When YKS2 (R-3m) is calculated with DFT (PBE), the direction-averaged hole mass mh (harmonic mean) is 0.578 mₑ. When TiHf2SiO8 (I-4m2) (+2% (001) biaxial strain) is calculated with DFT-LDA, the mean atomic volume is 11.5 Å³ per atom. We ran rSCAN on Nb2BiK3O9 (P4mm) (+1.2% (001) biaxial strain) and found that its mean density of states in a window of roughly ±0.4 eV centred on EF is 0.148 states/eV per atom. We ran DFT-LDA on WSnO5 (Pmn2_1) and found that its mean atomic volume is 13.8 Å³ per atom. We ran MACE-MPA-0 (machine-learned potential) on AlYSc2O6 (R3) (remark: without LO-TO splitting) and found that its highest Γ-point phonon frequency is 649 cm⁻¹. When a 2D slab of Ge2PBr (in-plane strain: -1.2%, biaxial) is calculated with DFT (PBE), the average nearest-neighbor distance ⟨dNN⟩ is 2.503 angstrom, the thickness d from the bottommost to the topmost atom is 8.708 angstrom, the shortest Ge–neighbor distance in the first coordination shell is 2.421 angstrom and the maximum first-shell bond length around germanium is 2.950 angstrom. We ran r2SCAN meta-GGA on CuMo (P4/nmm) and found that its mean density of states in a window of roughly ±0.2 eV centred on EF is 0.563 states/eV per atom and its average band velocity magnitude at EF is 4.505 10⁵ m/s. We ran HSE06 hybrid DFT on K2CuLaCl6 (Fm-3m) (at 2 GPa) and found that its calculated minimum direct energy gap is 4.240 eV. We ran SevenNet-l3i5 (machine-learned potential) on AuPd (R-3m) (+0.75% (0001) biaxial strain) and found that its ΔE vs. the undeformed cell is 1.145 meV atom⁻¹ and its average in-plane stress (σxx + σyy)/2 (tensile > 0) is 1.449 GPa. When SnAl6ZnN8 (Pm) (-3% uniaxial strain parallel to [010]) is calculated with SevenNet-l3i5 (machine-learned potential), the ΔE vs. the undeformed cell is 8.455 meV atom⁻¹ and the axial stress under uniaxial loading (tensile positive) is -8.065 GPa. When Pb2K (Fd-3m) is calculated with DFT (PBEsol), the G_Hill is 6.49 GPa, the Young's modulus E in the Hill approximation is 17.90 GPa, the C11 is 30.88 GPa, the C12 is 21.64 GPa, the C44 is 8.15 GPa and the νH is 0.379. When Ba2GeTe3 (P-3m1) is calculated with SevenNet-0 (machine-learned potential), the formation energy from the elements is -1.20 eV atom⁻¹. When Ge5Si9 (Cm) is calculated with revTPSS, the direction-averaged hole mass mh (harmonic mean) is 0.172 mₑ. We ran PBE+D3(BJ) on ordered ZrS0.5SeTe0.5 (P3m1) and found that its formation energy from the elements is -1.15 eV atom⁻¹. We ran rSCAN on ordered In0.8Al0.2As (R3m) (remark: doubtful: it includes the strain energy of another functional's geometry) and found that its formation energy from the elements is -0.41 eV atom⁻¹. When MgLi (P-6m2) (-1.5% (10-10) biaxial strain) is calculated with DFT (PBE) (remark: without LO-TO splitting), the highest Γ-point phonon frequency is 320 cm⁻¹. When Sn4Mn9Sm (I4/mcm) is calculated with DFT (PBE), the formation energy from the elements is 0.08 eV atom⁻¹. When a sheet of PbHfNP (-3% biaxial strain in its plane) is calculated with MACE-MPA-0 (machine-learned potential), the ΔE vs. the undeformed cell is 16.37 meV atom⁻¹ and the average in-plane stress (tensile positive) is -3.413 N/m. We ran DFT (PBEsol) on lithium iridate (Li2IrO3) (C2/m) (+1% uniaxial strain parallel to [001]) and found that its cell parameter a is 9.848 angstrom, its b is 5.968 angstrom, its c-axis length is 5.307 angstrom, its crystal density is 5.498 g cm⁻³, its average nearest-neighbor distance ⟨dNN⟩ is 1.874 angstrom and its shortest O–neighbor distance in the first coordination shell is 1.790 angstrom. We ran DFT (PBEsol) on CuCdO2 (P2_1/m) and found that its formation energy from the elements is -0.74 eV atom⁻¹. When ordered AlSb0.5P0.5 (R3m) (Pm configuration, 50% heteroatomic pairs) is calculated with HSE06@PBE, the calculated VBM–CBM gap is 1.06 eV. We ran DFT (PBE) on NiPt2CoSi4 (Pm) and found that its mean density of states in a window of roughly ±0.2 eV centred on EF is 0.271 states/eV per atom. We ran MACE-MPA-0 (machine-learned potential) on InB2As3 (P-3m1) (remark: doubtful: it includes the strain energy of another functional's geometry) and found that its formation energy from the elements is 0.24 eV atom⁻¹. We ran DFT (PBEsol) on AlY3N4 (Cm) and found that its effective mass of electrons is 0.31 mₑ. We ran WC on Gd2CuO4 (I4/mmm) and found that its magnetic moment per atom is 2.00 Bohr magnetons per atom. When a 2D slab of GeBiGaSe4 is calculated with HSE06@PBE, the calculated minimum direct energy gap is 1.050 eV. When Ba2CoCuO6 (P-3m1) is calculated with DFT (PBEsol) (remark: doubtful), the maximum local spin moment is 0.000 μ_B. When Pb3Ta3C4Ge2 (P3m1) is calculated with DFT-LDA (remark: doubtful: it includes the strain energy of another functional's geometry), the formation energy from the elements is 0.75 eV atom⁻¹. We ran LAK on Al3CuNi2 (P4mm) (+2.4% strain along the [001] axis, no transverse cell relaxation) and found that its calculated VBM–CBM gap is 0.00 eV. We ran HSE06@PBE on ordered CsBaCl1.5I1.5 (Pmmm) and found that its calculated minimum direct energy gap is 4.694 eV. We ran DFT (PBEsol) on MnCoNi2 (Pmmm) (-2.4% biaxial strain in the (001) plane, other dimensions held) (remark: not the ground state) and found that its magnetic moment per atom is 1.21 Bohr magnetons per atom. When Co3MnRb4F12 (Cmmm) is calculated with PBE+U, the maximum local spin moment is 4.670 μ_B.